DFT results

With r2SCAN meta-GGA, we obtain for the ytterbium nickel phosphide YbNi₄P₂ (space group P4₂/mnm) a shear modulus G of 83 GPa and an E-modulus of 215 GPa.
Calculations on Sr2PdHg (space group P21/m) with r2SCAN+rVV10 yield a shear modulus G of 16 GPa and an E-modulus of 42 GPa.
Calculations on the gallium aluminum arsenide Ga₂AlAs₃ (space group I4̄m2) with r2SCAN meta-GGA yield a shear modulus G of 47 GPa and an E-modulus of 116 GPa.
With r2SCAN meta-GGA, we obtain for the gadolinium gallium oxide Gd₃GaO (space group Pnma) a shear modulus G of 34 GPa and an E-modulus of 90 GPa.
Calculations on the lutetium cobalt germanide LuCoGe (space group Pnma) with r2SCAN meta-GGA yield a shear modulus G of 74 GPa and an E-modulus of 181 GPa.
Calculations on the lanthanum copper chloride La₃CuCl₃ (space group Pm3̄m) with r2SCAN+rVV10 yield a shear modulus G of 23 GPa and an E-modulus of 60 GPa.
With r2SCAN meta-GGA, we obtain for the tantalum niobium carbide Ta₂NbC₃ (space group Immm) a shear modulus G of 227 GPa and an E-modulus of 555 GPa.
Calculations on SrHF₃ (space group Pnma) with r2SCAN+rVV10 yield a shear modulus G of 30 GPa and an E-modulus of 78 GPa.
Calculations on the rubidium cobalt oxide RbCo₃O₆ (space group C2/m) with r2SCAN meta-GGA yield a shear modulus G of 34 GPa and an E-modulus of 89 GPa.
Calculations on the hafnium cobalt arsenide Hf₂CoAs (space group P2₁/m) with r2SCAN meta-GGA yield a shear modulus G of 87 GPa and an E-modulus of 219 GPa.
With r2SCAN+rVV10, we obtain for SnAsS (space group P1̄) a shear modulus G of 10 GPa and an E-modulus of 27 GPa.
With r2SCAN meta-GGA, we obtain for intermetallic Nb₃Mo₃AlSn (space group R3) a shear modulus G of 94 GPa and an E-modulus of 244 GPa.